Calculated properties

With SevenNet-l3i5 (machine-learned potential), we obtain for Sr2RhO4 (I4/mmm, No. 139) an atomic volume of 14.2 Å3/atom.

Calculations on a two-dimensional crystal of Ge2S3Se with HSE06@PBE (remark: doubtful) yield an ionization potential of 6.58 eV.

With PBEsol, we obtain for spinel CdY2S4 (Fd-3m, No. 227) a lowest zone-centre optic mode frequency (negative when imaginary) of 53.12 1/cm and a signed birefringence (nε − nω) of 0.000.

Calculations on CoF2 (P42/mnm) with PBE yield a theoretical E_gap of 0.55 eV.

With PBE, we obtain for RuNi2Ge (Fm-3m) a formation energy of 0.09 eV atom⁻¹.

Calculations on anatase VO2 (I4_1/amd, No. 141) (in the unit cell of TiO2) with PBE yield a DOS within ~0.2 eV of EF of 0.740 states/eV per atom, a spin polarization around the Fermi energy of 100 % and a maximum atom-resolved spin moment of 0.915 Bohr magnetons.

Calculations on CoNi7Al8 (Pmmm, No. 47) (+1% biaxial strain parallel to (001), zero out-of-plane strain) with PBE yield a mean NN distance of 2.514 Å, a minimum distance from Ni to its nearest neighbors of 2.513 Å and a longest Ni bond length in the first coordination shell of 2.526 Å.

Calculations on Be3InPAs2 (P-6m2, No. 187) with PBE yield a DOS within ~0.2 eV of EF of 0.292 states/eV per atom.

With GW (G0W0 from PBE), we obtain for GeSi3 (P3m1, No. 156) (under biaxial strain of +1.2% in the (0001) plane) a theoretical E_gap of 0.81 eV.

Calculations on AlB5As6 (Amm2, No. 38) with r2SCAN yield a theoretical minimum vertical band gap of 0.940 eV.

Calculations on Sr2IrNiO6 (I4/m) (at 12 GPa) with optB88-vdW yield a magnetic moment of 0.46 μ_B/atom.

With PET-OMat-S (machine-learned potential), we obtain for RuVO4 (Cmmm) (at 5 GPa) (remark: doubtful: it relaxed to a cell whose proportions differ from the given one's by over 8%) an atomic volume of 10.3 Å3/atom.

Calculations on Hf3AlC2 (P6_3/mmc, No. 194) (in the unit cell of Ti3AlC2) with r2SCAN yield a DOS within ~0.4 eV of EF of 0.236 states/eV per atom, a polycrystalline shear modulus in the Voigt-Reuss-Hill approximation of 186.8 GPa, an aggregate Young's modulus Y (VRH) of 470.2 GPa, an elastic modulus C11 of 571.6 GPa, an elastic modulus C12 of 206.4 GPa and an elastic modulus C13 of 209.7 GPa.

Calculations on HfZrSi4 (Pmma, No. 51) with PBE yield a longest Si bond length in the first coordination shell of 2.987 Å.

Calculations on Sc5InN6 (C2/m, No. 12) (under biaxial strain of -0.5% in the (001) plane) with PBE yield an atomic volume of 11.7 Å3/atom.

With PBEsol, we obtain for RbMn2AsSe (I-4m2, No. 119) (remark: not the ground state) a DOS within ~0.2 eV of EF of 0.593 states/eV per atom, a spin polarization around the Fermi energy of -22.53 % and a maximum atom-resolved spin moment of 3.771 Bohr magnetons.

With PBE, we obtain for HfSiGe2O8 (P-1, No. 2) a hole effective mass (harmonic mean over directions) of 1.571 mₑ.

Calculations on ZrNb6N7 (R-3m, No. 166) with PBEsol yield a DOS within ~0.4 eV of EF of 0.448 states/eV per atom.

Calculations on B2 NbRu with PW91 yield a DOS within ~0.2 eV of EF of 1.537 states/eV per atom and a ⟨vF⟩ of 3.439 10⁵ m/s.

Calculations on Fe2Co3PtNi2 (Pmmm, No. 47) with r2SCAN yield an atomic volume of 11.6 Å3/atom.

Calculations on PbGeCS (P3m1, No. 156) with RPBE yield a DOS within ~0.2 eV of EF of 0.500 states/eV per atom and a ⟨vF⟩ of 5.443 10⁵ m/s.

Calculations on W3MoGe3Si5 (Cm, No. 8) (+1.6% [001] uniaxial strain) with CHGNet 0.3.0 (machine-learned potential) yield a strain-induced change in total energy of 0.451 meV per atom and a uniaxial stress (+ tensile, − compressive) of 0.852 GPa.

With MACE-MPA-0 (machine-learned potential), we obtain for Ge2CO6 (C2, No. 5) (remark: without LO-TO splitting) a maximum zone-center phonon frequency (no LO-TO splitting) of 954 1/cm.

Calculations on Ag2HfMoO6 (R-3) with PBEsol yield a hole effective mass (harmonic mean over directions) of 1.664 mₑ.